Simulation summary

crystal, symmetry, case, method, remark, result
CsNa2RbS4Zn2, "C2, #5", -, r2SCAN, -, volume 25.9 Å³ per atom
Pd2SiY(11-20), "P6_3/mmc, #194", thickness t = 10.6 Å, r2SCAN, -, mean distance to the nearest neighbour 2.584 Å; distance between the film's outermost nuclei 8.454 Å; shortest distance between two atoms 2.468 Å
In3MgY4, -, "thin film exposing the (100) face, ~10 Å thick ({110} of the parent cubic lattice), outermost In replaced by Hg", HSE06, -, computed band gap 0.00 eV
monoclinic V6C5, C2/m, "neutral C vacancy (site 3 of 3), 33-atom cell", TM, -, density of states within about 0.4 eV of the Fermi level 0.537 states/eV per atom
Ga3BN2P2, P3m1, -, HSE06, -, density of states within about 0.4 eV of the Fermi level 0.033 states/eV per atom
Ir2ZnZr, "Fm-3m, #225", -, PBEsol, -, volume 15.4 Å³ per atom
GaAl2BAs4, R3m, "Ge substituting for Ga, 1 in 4", HSE06, doubtful: it includes the strain energy of another functional's geometry, substitution energy 1.80 eV
MoIrAl, Imma, -, GAM, -, density of states within about 0.2 eV of the Fermi level 0.751 states/eV per atom
ordered Ba0.5Sr0.5Mg2, "F-43m, #216", -, r2SCAN+SOC, -, density of states within about 0.4 eV of the Fermi level 0.779 states/eV per atom
Ca2Ge4IrRh, "Amm2, #38", "substitutional aluminum impurity at the germanium site (next to 1 Ge, 2 Ir and 1 Rh), on 1 of 16 sublattice sites", r2SCAN+SOC, -, substitution energy -0.48 eV
Ta5W4(110), "I4/mmm, #139", thickness t = 6.8 Å, PBEsol, -, work function 4.85 eV
PtNi2Si3, R3m, "(11-20) surface, 3.7 Å film", MS0, -, computed band gap 0.00 eV